First-principles data

A P<sub>S</sub> center (site 1 of 2) in GaSH (space group No. 1) (1 in 8) was studied in r²SCAN+rVV10, where its theoretical widest gap near the Fermi level equals 1.695 eV and its theoretical gap between filled and empty levels equals 0.227 eV.